Computed values

[hybrid DFT (HSE06)] Zn2AlTaN4 [I-42m]: calculated least direct gap = 4.11 eV, density = 6.84 g/cm³, energy above competing phases = 26 meV/atom
[DFT (r2SCAN)] Bi4O4TeCl2 [I4/mmm]: calculated least direct gap = 1.51 eV
[vdW-DF-cx] BeNH [P4/nmm]: calculated least direct gap = 3.26 eV
[hybrid DFT (HSE06)] Lu2SeS2 [Immm]: calculated least direct gap = 3.22 eV
[hybrid DFT (HSE06)] Pt2ThS4 [I41/a]: calculated least direct gap = 2.03 eV
[r2SCAN+rVV10] Sn2Sb2Se5 [P-3m1]: calculated least direct gap = 0.28 eV
[hybrid DFT (HSE06)] BiAsO4 [I41/a]: calculated least direct gap = 4.55 eV, calculated band gap with spin-orbit coupling = 3.84 eV
[hybrid DFT (HSE06)] WOF4 [I4]: calculated least direct gap = 6.45 eV
[hybrid DFT (HSE06)] BaNiO3 [P63cm]: calculated least direct gap = 3.29 eV
[hybrid DFT (HSE06)] Ba7Sr2Al6O18 [Pnnm]: calculated least direct gap = 5.36 eV
[hybrid DFT (HSE06)] Al2SnTe [I-42d]: calculated least direct gap = 1.72 eV
[hybrid DFT (HSE06)] Pb2HfTiO6 [P21/c]: calculated least direct gap = 3.48 eV, calculated band gap with spin-orbit coupling = 3.45 eV